DFT results

Compound	System	Theory	Remark	Electronic energy of the third intermediate relative to the separated reactants (with the bond whole and a new group other than water on the metal) [kJ/mol]	ΔE_el(separated reactants → TS4, Hf–O scission) [kJ/mol]	ΔE_el(separated reactants → product complex) [kJ/mol]
aqueous Hf(OH)3-OHf(OH)3 + HF2⁻ reaction (Hf–O cleavage, HfO2 cluster model)	1 further explicit water, etchant at 1 mol/L, a path on which the metal first binds the new group	ωB97M-V/SMD//B3LYP-D4	this method missed its lab check; includes the metal's uptake of water; the metal may hold too few waters; with so few waters the separated reactants lie too high, so the etchant seems too reactive; forms with a further bridge, which can be much lower, were left out	-222.5	-162.1	-167.1